First-principles data

Task: estimate the LAK on r²SCAN geometries result for a Zn atom (neighbours O at 1.92, 1.95 and 2.00 Å; H at 1.63 Å; nearest metal Zn at 2.64 Å; 1.63 Å from the defect) at interstitial H (charge -1; as H on metal; nearest metals Zn at 1.6 Å, Zn at 1.7 Å, Zn at 2.9 Å, Zn at 3.2 Å and Zn at 3.2 Å) in a-In-Zn-O (cation ratio In:Zn = 1:5) (remark: such values missed their lab check; a learned potential made the glass; usually not the lowest form at this charge; includes a lasting rearrangement of the glass).
Answer: zinc-67 quadrupolar coupling C_Q 13.0 MHz and quadrupolar asymmetry parameter η_Q 0.78

Q: What does DFT-r2SCAN give for a Zn atom (bonded to 4 O; to 5 O without the defect; 2.28 Å from the defect) at an O vacancy (charge +2; the missing O was bonded to 2 Ga and 2 Zn; nearest metals Ga at 1.9 Å, Zn at 2.2 Å, Zn at 2.3 Å, Ga at 3.3 Å and Zn at 3.6 Å) in amorphous Ga-Zn oxide (Ga:Zn = 1:1) (remark: such values missed their lab check; a learned potential made the glass; includes a lasting rearrangement of the glass)?
A: The zinc-67 quadrupolar coupling C_Q is 18.3 MHz and the quadrupolar asymmetry parameter η_Q is 0.70.

Q: What does LAK on r²SCAN geometries give for a Zn atom (bonded to 4 O; 2.98 Å from the defect) at an O vacancy holding two H (charge +2; as one H on metal and a hydroxyl; the missing O was bonded to 2 Ga and 1 Zn; nearest metals Ga at 1.7 Å, Zn at 2.0 Å, Ga at 2.9 Å, Zn at 3.0 Å and Ga at 3.3 Å) in a-Ga-Zn-O (cation ratio Ga:Zn = 1:5) (remark: such values missed their lab check; a learned potential made the glass)?
A: The zinc-67 quadrupolar coupling C_Q is 47.5 MHz.

Task: estimate the DFT-r2SCAN result for a Zn atom (bonded to 4 O; to 5 O without the defect; 2.23 Å from the defect) at interstitial H (charge +1; as a hydroxyl; nearest metals Zn at 2.2 Å, In at 2.5 Å, In at 2.7 Å, Zn at 2.8 Å and Zn at 2.9 Å) in a-In-Zn-O (cation ratio In:Zn = 1:2) (remark: such values missed their lab check; a learned potential made the glass).
Answer: zinc-67 quadrupolar coupling C_Q -24.7 MHz and quadrupolar asymmetry parameter η_Q 0.87

Q: What does LAK on r²SCAN geometries give for a Zn atom (bonded to 4 O; to 5 O without the defect; 2.14 Å from the defect) at an O vacancy holding one H (charge -1; as H on metal; the missing O was bonded to 1 In and 3 Zn; nearest metals Zn at 1.3 Å, In at 2.0 Å, Zn at 2.1 Å, Zn at 2.3 Å and Zn at 3.1 Å) in a-In-Zn-O (cation ratio In:Zn = 1:3) (remark: such values missed their lab check; a learned potential made the glass; it may ionize in a larger cell; metals trap two of the electrons, and in HSE06 such forms are almost never as stable as charge +1; the sign means little, as η is near 1)?
A: The zinc-67 quadrupolar coupling C_Q is 9.3 MHz.